First-principles data

1. bare TiN(100), surface Ti atom (bonded to 5 N, and to Cl of the adsorbate; level with the adsorbate-free surface's top heavy atom) beside reacted SiMe3Cl (split into C3H9Si (on N and Ti) and Cl (on Ti)), coverage 0.86 per nm²: r2SCAN+rVV10 (remark: other products may be lower) shortest Ti–N bond length 2.10 Å, largest bond length d(Ti–N) 2.16 Å, interatomic distance of the Ti-Cl bond (substrate to adsorbate) 2.40 Å